[r2SCAN] V_O defect in the TiN(001)–a-Al2O3–TiN(001) sandwich, 3-fold Al-coordinated site in a-Al2O3, 3.5 Å from the electrode's outermost plane at interface 2, 8.6×10¹³ cm⁻² (remark: one site in one model): minimum Al-Al distance across the vacant site = 2.59 angstrom